Compound	Symmetry	System	Theory	Remark	Result	expt.
PtS2	P-3m1	sheet, 2 layers	PET-OMat-S+D3(BJ) (machine-learned potential)	without LO-TO splitting	ω_max(Γ) 344 cm^-1	-
ordered CuS0.5Se0.5	P3m1	-	LDA	-	density of states within about 0.4 eV of the Fermi energy 0.361 states/eV per atom	-
ZrTiO4	C2/m	(001) surface, 6.5 Å film	GGA-PBEsol	-	surface energy 1.15 J/m2	-
Si2TaTi	Immm	(100) surface, d_slab = 3.6 Å	PW91	doubtful	density of states within about 0.2 eV of the Fermi energy 0.984 states/eV per atom	-
ordered Hf0.5Ti0.5H2	R-3m	-	r2SCAN+rVV10	-	density of states within about 0.4 eV of the Fermi energy 0.357 states/eV per atom	-
CuNi2Zn	Fm-3m	(110) surface, d_slab = 8.1 Å	GGA-PBEsol	-	WF 4.94 eV	-
InGaAsSb	R3m	under +1.5% of biaxial strain in the (0001) plane (on the ordered crystal's own axes)	GGA-PBEsol	-	density of states within about 0.4 eV of the Fermi energy 0.114 states/eV per atom	-
D019 Al3Y	P63/mmc	Sn_Al, on 1 of 18 sublattice sites	r²SCAN	doubtful: it includes the strain energy of another functional's geometry	substitution energy E_sub 0.22 eV	-
As2Ga2HfTi	C2	(100) surface, d_slab = 4.4 Å	GGA-PBE	doubtful: it includes the strain energy of another functional's geometry	surface energy 0.75 J/m2	-
FeRhSi	P-62m	-	SevenNet-l3i5 (machine-learned potential)	-	volume per atom 13.6 Å^3/atom	-
orthorhombic BW	-	(001) surface, d_slab = 9.3 Å	GGA-PBE	-	density of states within about 0.2 eV of the Fermi energy 0.597 states/eV per atom	-
Ga2AsSb	P3m1	(11-20) surface, 8.4 Å film	HSE06+D4	-	electron affinity (EA) 3.63 eV	-
face-centered cubic Pt	-	neutral Va_Pt, relative to the pure elements, supercell of 27 atoms	GGA-PBEsol	-	formation energy 0.91 eV	Pt (fcc, Fm-3m): vacancy formation energy = 1.49 eV (monovacancy, from mono- and divacancy analysis of self-diffusion)
ordered Sn0.25Ge0.75Te	Cm	neutral Va_Te (site 3 of 4), relative to the pure elements, supercell of 32 atoms	LDA	doubtful: it includes the strain energy of another functional's geometry	formation energy 1.80 eV	-
BiNaSSe	R3m	neutral Va_Bi, 28-site supercell	LDA	-	computed largest eigenvalue gap in the neighborhood of the Fermi level 1.604 eV; computed ε(lowest unoccupied) − ε(highest occupied) 0.000 eV	-
Hg2Mg	C2/m	(001) surface, d_slab = 13.5 Å	GGA-PBEsol	-	average nearest-neighbor distance ⟨d_NN⟩ 2.897 Å; geometric slab thickness excluding atomic radii 12.14 Å; minimum atomic pair distance r_min 2.862 Å	-
Bi3SbS2TeSe3	Cm	sheet, 1 layer	rev-vdW-DF2	doubtful	electron affinity (EA) 5.34 eV	-
InGa5N6	Pm	-	GGA-PBE	-	volume per atom 12.4 Å^3/atom	-
InO3Sc	C2/m	-	GGA-PBEsol	-	ΔH_f -2.58 eV/atom	-
ordered CdS0.6Te0.4	I-4m2	(100) surface, d_slab = 4.4 Å	GGA-PBE	-	electron affinity (EA) 3.86 eV	-
Br4Zr	P2/c	-	PET-OMAD-S+D3(BJ) (machine-learned potential)	-	volume per atom 29.5 Å^3/atom	-
cubic GaSb	-	(110) surface, d_slab = 10.8 Å	LAK	-	ionization potential 4.62 eV	ionisation energy = 4.76 eV (single crystal, (110) face, photoelectric threshold)
ordered Sn0.25Si0.75	I-42d	-	LDA	doubtful: the cell and its end members may not have kept one structure	ΔH_mix from the I41/amd end members Sn and Si 117.9 meV atom⁻¹	-
Se4SnZr	Imma	(110) surface, d_slab = 10.9 Å	RPBE	-	electron affinity (EA) 5.07 eV	-